Calculated properties

HSE06 run on MgS2 (space group Pa-3, cubic) finished: net moment = 0.0 μB per atom
HSE06, on the structure from r2SCAN+U run on CuSr2O3 (space group Immm, orthorhombic) finished: electronic permittivity = 4.18
r2SCAN+rVV10, from the Fermi surface run on Th3Pd5-type Er3Si5 finished: mean plasma frequency = 3.49 eV
r2SCAN+rVV10 run on In3Rh4Sb3Te6 (space group R3) finished: shear modulus = 47 GPa, Young's modulus = 118 GPa
r²SCAN run on V2MgF6 (space group C2/m, monoclinic) finished: volume = 12 Å³ per atom
r²SCAN run on Y3O4I (space group P4/mmm, tetragonal) finished: energy of formation = -3.4 eV per atom
r2SCAN+U run on VCeO3 (space group Pnma, orthorhombic) (remark: the magnetic order is undecided) finished: largest atomic moment = 1.47 μB, magnetisation = 0.19 T, lead of parallel spins over the best other order = -6 meV per magnetic atom
r2SCAN+rVV10 run on Ga2In2AuAg3Te8 (space group P-4, tetragonal) finished: volume = 32 Å³ per atom
r2SCAN+rVV10 run on PbBi2Te4 (space group C2/c) finished: volume = 36 Å³ per atom
r²SCAN run on Ga12HgCs4Sb6P4 (space group I-43m, cubic) finished: shear modulus = 42 GPa, Young's modulus = 98 GPa
r²SCAN run on Sr3MnV2O8 (space group Pmc21) finished: density = 5.19 g/cm³, energy above competing phases = 44 meV/atom, cohesive energy = 5.76 eV/atom, states at Fermi level = 0.16 per eV per atom
HSE06 run on NdGd3Ge4O14 (space group R-3m) (remark: 4f levels left out) finished: calculated band gap = 4.6 eV